According to transition-state theory on optB88-vdW//r²SCAN+rVV10, the reaction O-[C6H15Si]* + Ru(EtCp)2 → O-Ru(EtCp)* + [C6H15Si]EtCp (Ru(EtCp)2 = bis(ethylcyclopentadienyl)ruthenium) at a full inhibitor layer of butyl(dimethylamino)dimethylsilane (bound by SiMe2(nBu)(NMe2) + H* → SiC6H15* + C2H7N; 2.1 per nm²) on amorphous SiO2 with 4.1 OH/nm² (cell footprint 1.45 nm², gas pressure set to 10 Pa) (remark: not checked against measurements; from a constrained structure, not a true saddle; one patch of a glass that a learned potential made; the final products' energy is unknown; the slab has a lower form; with estimated vibrations) has a log10 of the net rate per site in s⁻¹ at 150 °C, ignoring competing reactions of -43.0, a log10 of the net rate per site in s⁻¹ at 250 °C, ignoring competing reactions of -35.4 and a log10 of the net rate per site in s⁻¹ at 350 °C, ignoring competing reactions of -30.2.
According to transition-state theory on rev-vdW-DF2//r²SCAN+rVV10, the reaction [C2H3O2]* + HfI4 → I* + [C2H3O2]HfI3 at a full inhibitor layer of acetic acid (bound by AcOH + NH2* → C2H3O2* + NH3; 4.3 per nm²), less one molecule per cell, on amorphous Si3N4 with 4.3 NH2 and 4.3 NH per nm² (1.16 nm² cell, gas at 10 Pa) (remark: not checked against measurements; its edge-sharing tetrahedra may be unusually reactive; one patch of a glass that a learned potential made; the slab has a lower form; with estimated vibrations) has a log10 of the net rate per site in s⁻¹ at 150 °C, ignoring competing reactions of -14.8, a log10 of the net rate per site in s⁻¹ at 250 °C, ignoring competing reactions of -10.1 and a log10 of the net rate per site in s⁻¹ at 350 °C, ignoring competing reactions of -8.7.
At the transition-state theory on optB88-vdW//r²SCAN+rVV10 level, the reaction triazole → C2H2N3* + H* (by N-H scission; triazole = 1,2,4-triazole) on clean Ru(0001) (cell footprint 1.01 nm², gas pressure set to 10 Pa) (remark: r2SCAN+rVV10 missed its lab check on sticking probabilities; with estimated vibrations) shows a log10 of the net rate per site in s⁻¹ at 150 °C, ignoring competing reactions of 4.5, a log10 of the net rate per site in s⁻¹ at 250 °C, ignoring competing reactions of 4.4, a log10 of the net rate per site in s⁻¹ at 350 °C, ignoring competing reactions of 4.4 and a log10 of the net rate per site in s⁻¹ at 450 °C, ignoring competing reactions of 4.4.
According to transition-state theory on ωB97M-V//r²SCAN+rVV10, the reaction Si(nBu)(OH)3 → C4H11O3Si* + H* (by O-H scission; Si(nBu)(OH)3 = butyltrihydroxysilane) on amorphous Al2O3 with 7.2 OH/nm² (cell footprint 1.11 nm², gas pressure set to 10 Pa) (remark: r2SCAN+rVV10 missed its lab check on sticking probabilities; crowded by its periodic images; one patch of a glass that a learned potential made; the product can fall back, so it assumes a further step that takes 1 s; the slab has a lower form) has a log10 of the net rate per site in s⁻¹ at 150 °C, ignoring competing reactions of -5.3, a log10 of the net rate per site in s⁻¹ at 250 °C, ignoring competing reactions of -4.2, a log10 of the net rate per site in s⁻¹ at 350 °C, ignoring competing reactions of -4.8 and a log10 of the net rate per site in s⁻¹ at 450 °C, ignoring competing reactions of -6.4.
According to transition-state theory on rev-vdW-DF2//r²SCAN+rVV10, the reaction MoOF4 → MoF4* + O* at a full inhibitor layer of butanethiol (bound by BuSH → C4H9* + S* + ½ H2; 2.7 per nm²) on clean W(110) (cell footprint 1.48 nm², gas pressure set to 10 Pa) (remark: not checked against measurements; an unconfirmed saddle; the inhibitors move aside, over an unknown barrier; the product can fall back, so it assumes a further step that takes 1 s; with estimated vibrations) has a log10 of the net rate per site in s⁻¹ at 250 °C, ignoring competing reactions of -2.3, a log10 of the net rate per site in s⁻¹ at 400 °C, ignoring competing reactions of -1.6 and a log10 of the net rate per site in s⁻¹ at 550 °C, ignoring competing reactions of -1.6.